According to r2SCAN meta-GGA, an O atom (bonded to 1 In, 1 Ga and 2 Zn; 3.43 Å from the defect) at interstitial H (charge -1; as H on metal; nearest metals Ga at 1.6 Å, In at 2.1 Å, In at 2.7 Å, Zn at 3.3 Å and In at 3.4 Å) in amorphous InGaZnO4 (remark: such values missed their lab check; a learned potential made the glass; usually not the lowest form at this charge) has an oxygen-17 quadrupolar coupling C_Q of -3.29 MHz and a quadrupole asymmetry parameter η of 0.46.